DFT results

With DFT-PBEsol, we obtain for cobalt substituting for indium in ZnInGaO$_4$ (indium gallium zinc oxide) [R3m, No. 160] (ordered structure, charge state +1, 1 unpaired electron) (remark: its small supercell probably lowers the symmetry; sensitive to a small gap between the defect's levels) an on-site IFC of Co (softest axis) of 19.2 eV/Å², an intermediate principal on-site spring constant k$_{mid}$ of cobalt of 25.1 eV/Å² and a largest eigenvalue of the on-site force-constant matrix of Co of 25.5 eV/Å².